PET-OMat-S (machine-learned potential) predicts that rhombohedral LiCo$_{2}$IO$_{6}$ (R3, #146) has a wavenumber of the lowest-lying optical phonon at the Brillouin zone centre (negative if imaginary) of 184.2 cm⁻¹. r²SCAN+D3(BJ) gives monoclinic C$_{6}$H$_{8}$O$_{2}$ (C2/c, #15) a wavenumber of the lowest-lying optical phonon at the Brillouin zone centre (negative if imaginary) of 39.98 cm⁻¹. r²SCAN predicts that Pt4In3Al (I4/mmm) has a wavenumber of the lowest-lying optical phonon at the Brillouin zone centre (negative if imaginary) of 23.96 cm⁻¹. PET-OMAD-S (machine-learned potential) gives hexagonal Cs$_{2}$WO$_{3}$ (P$\bar{6}$2c, #190) a wavenumber of the lowest-lying optical phonon at the Brillouin zone centre (negative if imaginary) of -34.57 cm⁻¹. PBEsol predicts that orthorhombic FeCoMn (Pnma, #62) has a wavenumber of the lowest-lying optical phonon at the Brillouin zone centre (negative if imaginary) of 166.2 cm⁻¹. SevenNet-l3i5 (machine-learned potential) predicts that trigonal InSnO$_{3}$ (P$\bar{3}$1m, #162) has a wavenumber of the lowest-lying optical phonon at the Brillouin zone centre (negative if imaginary) of 90.77 cm⁻¹. SevenNet-0 (machine-learned potential) gives V6CrRu (P4/mmm) a wavenumber of the lowest-lying optical phonon at the Brillouin zone centre (negative if imaginary) of -31.73 cm⁻¹. MACE-MPA-0 (machine-learned potential) predicts that trigonal CsTlHg$_{2}$Sb$_{2}$ (P$\bar{3}$m1, #164) has a wavenumber of the lowest-lying optical phonon at the Brillouin zone centre (negative if imaginary) of 24.12 cm⁻¹.